crystal; symmetry; method; elastic constant C44 [GPa]; isotropic Poisson ratio (VRH); longitudinal wave velocity of the polycrystalline aggregate [km/s]; v_t (polycrystal) [km/s]; Debye characteristic temperature from elastic data [K]
Ca₂Pd₄AgSb₃; P-4m2, #115; PET-OMat-S (machine-learned potential); 12.69; 0.421; 3.651; 1.346; 161.6